DFT results

When tetragonal Sc₄FeAu₃ intermetallic (P4/mmm) is calculated with r2SCAN, the Fe-site μ_spin magnitude (incl. SOC) is 2.38 Bohr magnetons and the total spin mag. moment incl. SO coupling is 1.03 μB per formula unit. When trigonal Br1 Pa1 S1 Se1 (P3m1) is calculated with r2SCAN+rVV10, the sulfur 3p band centre (filled states only, valence band top at zero) is -2.63 eV, the Br 4p PDOS per atom integrated over occupied states is 5.2 and the bromine 4p band centre (filled states only, valence band top at zero) is -1.76 eV.